[DFT-PBEsol] MgAs2 (space group I4_122): m_e* = 0.12 m_0
[GLLB-SC] ZrSnSe2S2 (space group C2), 1/1 superlattice: m_e* = 0.64 m_0
[DFT-PBEsol] Tl2Ag2SeS (space group P2_1/m), 2/2 superlattice (remark: doubtful: the gap is so narrow that the bands may be inverted): m_e* = 0.13 m_0
[DFT-PBEsol] BaLaCuS3 (space group P21/m): m_e* = 0.63 m_0
[r2SCAN+D3(BJ)] ZrPtSSe3 (space group Cm): m_e* = 0.50 m_0
[WC] SnGeS2 (space group Pmc21), 1 + 1 superlattice: m_e* = 0.33 m_0
[DFT (r2SCAN)] ordered La2Se1.5S1.5 (space group P-1), 2/2 superlattice: m_e* = 0.55 m_0
[DFT (r2SCAN)] ScInN2 (space group Pmn21), 2 + 2 superlattice: m_e* = 0.35 m_0
[HLE17] Ba2Sr2AgAuO4F2 (space group C2/m), 4/4 superlattice: m_e* = 1.44 m_0
[PBEsol+D3(BJ)] ordered Sn0.5Ge0.5Se2 (space group P222_1), 2/2 superlattice: m_e* = 0.26 m_0
[DFT (LDA)] Cd2SiGeN4 (space group I-4), 3/3 superlattice: m_e* = 0.23 m_0
[EV93] BeHgSiGeAs4 (space group I-4), 1/1 superlattice: m_e* = 0.24 m_0